Computed values

| Crystal | Symmetry | Method | Elastic stiffness constant C$_{11}$ [GPa] | Elastic stiffness constant C$_{12}$ [GPa] | Elastic stiffness constant C$_{13}$ [GPa] | Elastic stiffness constant C$_{22}$ [GPa] | Elastic stiffness constant C$_{23}$ [GPa] | Elastic stiffness constant C$_{33}$ [GPa] |
|---|---|---|---|---|---|---|---|---|
| Sr2Sb2O2Se3 | C2/m | DFT-r2SCAN | 60.9 | 29.9 | 26.2 | 100 | 20.5 | 80.6 |